Simulation summary

[DFT (LDA)] CuPdAu7 [P312, #149]: density of states within about 0.4 eV of the Fermi level = 0.316 states/eV per atom, energy of mixing from Pd2Au7 and Cu2Au7 in the P-31m structure = -3.930 meV/atom, highest zone-centre vibration of the computed cell = 182.6 cm⁻¹
[PET-MAD-S 1.6+D3(BJ) (machine-learned potential)] CdHgZn2Se4 [R3m, #160]: volume = 25.5 Å³/atom